## Nb2PdGa (P4/mmm)
r2SCAN results
Nb 4d partial density of states at the Fermi level per eV per Nb atom: 0.90
Pd 4d partial density of states at the Fermi level per eV per Pd atom: 0.29
Ga 4s partial density of states at the Fermi level per eV per Ga atom: 0.009
Ga 4p partial density of states at the Fermi level per eV per Ga atom: 0.16

## BiNF3 (C2/c)
HSE06 results
calculated Eg^dir: 6.57 eV
bandgap calculated with spin–orbit coupling (SOC): 5.86 eV
calculated minimum direct band gap with spin-orbit coupling: 5.86 eV

## K3FeF6 (Fm-3m)
HSE06 results
calculated Eg: 5.4 eV

## Ti5CrRh4 (P4/mmm)
r2SCAN results
Ti–Cr nearest-neighbor distance: 2.62 Å
Ti–Rh nearest-neighbor distance: 2.64 Å

## Pb2LaAgS4 (Cmcm)
r²SCAN+rVV10 results
magnitude of the La quadrupole coupling constant: 67.5 MHz
highest zero-field quadrupole resonance frequency of the La nuclei: 14.3 MHz

## InBr2Cl (Cm)
r²SCAN+rVV10 results
cell volume per atom: 30 Å³/atom

## Co4Pt (I4/m)
r2SCAN results
abs. cross section per particle volume (small sphere in water, 400–700 nm): 13 μm²/μm³
abs. cross section per particle volume (small sphere in water, 700–1350 nm): 3.5 μm²/μm³

## CuAgSn4 (C2/c), 119Sn Mössbauer spectrum
r2SCAN results
mean IS (vs. CaSnO3 or SnO2): 2.63 mm/s

## TaV (Cmcm)
r2SCAN results
abs. cross section per particle volume (small sphere in water, 400–700 nm): 9.5 μm²/μm³
abs. cross section per particle volume (small sphere in water, 700–1350 nm): 3.2 μm²/μm³

## Ca2P (Fm-3m)
r²SCAN+rVV10 results
number of 3p electrons per phosphorus atom in filled states: 4.9
centre of gravity of the occupied P 3p states with respect to the Fermi energy: -3.31 eV

## FeRh3Ga2 (P4/mmm)
r2SCAN results
CIELAB lightness L*: 77
CIE a*: -2
b* value: -4
C*ab: 4

## Ba8In2Bi (C2/m)
r2SCAN results
Ba–In nearest-neighbor distance: 3.52 Å
Ba–Bi nearest-neighbor distance: 3.65 Å

## Sr3CrTa2O9 (P-3m1)
r²SCAN+U results
ε2 at 3 eV excluding the intraband (Drude) term: 0.10
ε2 at 5 eV excluding the intraband (Drude) term: 0.76

## CsScAmSe5 (Cmcm)
r²SCAN+rVV10 results
number of 4p electrons per selenium atom in filled states: 4.5
centre of gravity of the occupied Se 4p states with respect to the Fermi energy: -2.22 eV

## HfMnNiAl5 (I4mm)
r2SCAN results
DOS at the Fermi level: 0.56 per eV per atom

## NbCoRhZn (F-43m)
r2SCAN results
number of 4d electrons per niobium atom in filled states: 4.4
centre of gravity of the occupied Nb 4d states with respect to the Fermi energy: -3.05 eV
number of 3d electrons per cobalt atom in filled states: 7.8
centre of gravity of the occupied Co 3d states with respect to the Fermi energy: -2.38 eV
number of 4d electrons per rhodium atom in filled states: 8.4
centre of gravity of the occupied Rh 4d states with respect to the Fermi energy: -3.28 eV

## BaIrInGe (P4/nmm)
r2SCAN results
number of 5p electrons per barium atom in filled states: 6.0
centre of gravity of the occupied Ba 5p states with respect to the Fermi energy: -14.09 eV
number of 5d electrons per iridium atom in filled states: 8.2
centre of gravity of the occupied Ir 5d states with respect to the Fermi energy: -3.04 eV
number of 5s electrons per indium atom in filled states: 1.3
centre of gravity of the occupied In 5s states with respect to the Fermi energy: -5.18 eV

## C28H32B2N8O2S4U (P-1)
r²SCAN+rVV10 results
density of states effective mass for electrons: 24 m₀
effective density of states in the conduction band at 300 K: 3e+21 per cm³
ΔE to next CB: 0.03 eV
mh*: 3.1 m₀
hole DOS mass mdh: 4.9 m₀
NV (300 K): 2.7e+20 per cm³

## Bi4Po3S3 (R3m)
r²SCAN+rVV10 shifted to the HSE06 gap results
refractive index n (λ → ∞): 4.82
high-frequency dielectric constant ε∞: 23.2
index of refraction at 589 nm: 5.53
static electronic birefringence: 0.436
birefringence Δn at 589 nm: 0.427
optical absorption edge at 1 μm⁻¹ (direct transitions only): 0.53 eV

## BaSrHfSnO6 (F-43m)
HSE06 results
calculated Eg^dir: 5.81 eV
bandgap calculated with spin–orbit coupling (SOC): 5.81 eV
calculated minimum direct band gap with spin-orbit coupling: 5.81 eV

## Sc6AsP2Se3 (C2/m)
r2SCAN results
number of 3p electrons per phosphorus atom in filled states: 4.1
centre of gravity of the occupied P 3p states with respect to the Fermi energy: -3.62 eV
number of 4p electrons per selenium atom in filled states: 4.8
centre of gravity of the occupied Se 4p states with respect to the Fermi energy: -4.69 eV

## La4C5 (Pbam)
r2SCAN results
shortest C–C bond length: 1.31 Å
La–C nearest-neighbor distance: 2.59 Å

## Na2TlCeBr6 (R3)
r²SCAN+U results
energy above hull (E_hull): 33 meV per atom
density: 4.18 g cm⁻³

## CaMg4Si3 (P4/mmm)
r2SCAN results
maximum ρλ over the transport axes: 69.0 ×10⁻¹⁶ Ω m²

## La4CoCd (F-43m)
r2SCAN results
average net Bader charge per La atom: 0.72 e
average net Bader charge per Co atom: -1.65 e
average net Bader charge per Cd atom: -1.11 e

## Y2MgRu2 (Immm)
r2SCAN results
Y 4d partial density of states at the Fermi level per eV per Y atom: 0.53
Ru 4d partial density of states at the Fermi level per eV per Ru atom: 0.86

## SrCoPuO6 (P-31c)
r²SCAN+U results
average net Bader charge per Sr atom: 1.70 e
average net Bader charge per Co atom: 1.51 e
average net Bader charge per Pu atom: 2.73 e
average net Bader charge per O atom: -0.99 e

## MnFeGe (P-62m)
r2SCAN results
saturation magnetic polarisation Js: 1.55 T
spin polarization P at the Fermi energy: -67 %

## SrPd2P (Pnma)
r2SCAN results
Sr 4d partial density of states at the Fermi level per eV per Sr atom: 0.23
Pd 4d partial density of states at the Fermi level per eV per Pd atom: 0.36
P 3p partial density of states at the Fermi level per eV per P atom: 0.62

## K3CeY3Se8 (R-3m)
r²SCAN+rVV10 results
energy above hull (E_hull): 33 meV per atom
cohesive energy of the solid: 4.78 eV per atom
density: 4.20 g cm⁻³

## FeCo (Cmmm)
r2SCAN results
real part ε1 of the complex permittivity for 633 nm light: -1.1
ε″(633 nm): 17

## NiHf2S4 (C2/m)
r2SCAN results
bandgap calculated with spin–orbit coupling (SOC): 0.00 eV